formula & symmetry & case & method & result \\
\hline
MoTi$_{3}$CN$_{3}$ & Amm2, #38 & - & PBEsol & density of states within about 0.2 eV of the Fermi level 0.343 states/eV per atom \\
Sn$_{2}$Rh$_{3}$Mn$_{3}$ & P4mm, #99 & - & RPBE & density of states within about 0.2 eV of the Fermi level 0.980 states/eV per atom; spin polarisation near the Fermi level 2.50 %; largest spin moment on one atom 2.951 μB \\
NiCoSbI & P3m1, #156 & - & LDA & density of states within about 0.2 eV of the Fermi level 0.797 states/eV per atom; mean Fermi velocity 2.898 10⁵ m/s \\
Ca$_{3}$SiGe$_{5}$ & R3, #146 & - & PBE+D3(BJ) & density of states within about 0.2 eV of the Fermi level 0.127 states/eV per atom \\
Ni$_{2}$YB$_{2}$C & I4/mmm, #139 & biaxially strained by +2% in the (001) plane, cell otherwise fixed & PBEsol & density of states within about 0.2 eV of the Fermi level 0.495 states/eV per atom \\
NiWTi$_{2}$Si$_{4}$ & Pm, #6 & biaxially strained by +1.2% in the (001) plane & PBE & density of states within about 0.2 eV of the Fermi level 0.507 states/eV per atom \\
MoVN$_{2}$ & P$\bar{3}$m1, #164 & biaxially strained by +3% in the (0001) plane, cell otherwise fixed & LDA & density of states within about 0.2 eV of the Fermi level 0.506 states/eV per atom; mean Fermi velocity 4.561 10⁵ m/s \\
PtCo$_{2}$Nb & P4/mmm, #123 & - & r2SCAN & density of states within about 0.2 eV of the Fermi level 0.311 states/eV per atom; mean Fermi velocity 3.841 10⁵ m/s; spin polarisation near the Fermi level -53.83 %; largest spin moment on one atom 0.753 μB \\
Cd3PAs & Cmme & - & AM05 & density of states within about 0.2 eV of the Fermi level 0.217 states/eV per atom \\
GaAgSSe & R3m, #160 & - & r²SCAN+D3(BJ) & density of states within about 0.2 eV of the Fermi level 0.813 states/eV per atom; mean Fermi velocity 3.591 10⁵ m/s \\
LaCu2Si2 & I4/mmm & - & revPBE & density of states within about 0.2 eV of the Fermi level 0.287 states/eV per atom \\
CaP$_{6}$ & Pm$\bar{3}$m, #221 & - & PBEsol & density of states within about 0.2 eV of the Fermi level 0.388 states/eV per atom \\